wurtzite ZnO(10-10) fluorinated to 11.9 F/nm², surface Zn atom (bonded to 2 O and 2 F, and to O of the adsorbate; 2.6 Å below the adsorbate-free surface's top heavy atom) beside reacted acetylacetone (enol) (split into C5H7O2 (on Zn) and H (on O)), coverage 0.75 per nm² / PBEsol ΔSCF on r²SCAN+rVV10 geometries (remark: its lab check passed, but had no case like this; the surface is metastable, as it has a lower form; other products may be lower) / ΔBE(Zn 2p3/2) vs. the substrate peak 0.57 eV
bare m-ZrO2(-111) surface, Zn atom (bonded to 3 O of the surface) of the adsorbed product of the step ZnEt* → Zn* + Et* (earlier: ZnEt2 dissociates at its bond to Et), coverage 0.75 per nm² / r²SCAN ΔSCF on r²SCAN+rVV10 geometries (remark: not checked against measurements; the product may have lower forms; less sure, as electrons probably drifted into a level that the hole pulls down) / Zn 2p3/2 core-level binding-energy shift relative to Zn with 2 C neighbours in gaseous DEZ -0.58 eV / final-state (screening) part of the Zn 2p3/2 shift (relative to Zn bonded to 2 C in gaseous ZnEt2) -1.19 eV
SH/H-terminated Ge(100)-(2×1) (one of each per dimer, all SH on the same side of the dimer row), Zn atom (in C2H5Zn; bonded to C, and to 2 S of the surface) of the adsorbed product of the step S-H* + ZnEt2 → S-ZnEt* + C2H6, coverage 0.78 per nm² / r²SCAN ΔSCF on r²SCAN+rVV10 geometries (remark: not checked against measurements; the product may have lower forms) / Zn 2p3/2 core-level binding-energy shift relative to Zn with 2 C neighbours in gaseous DEZ -1.50 eV / initial-state part of the Zn 2p3/2 shift (relative to Zn bonded to 2 C in gaseous ZnEt2) 0.38 eV / final-state (screening) part of the Zn 2p3/2 shift (relative to Zn bonded to 2 C in gaseous ZnEt2) -1.88 eV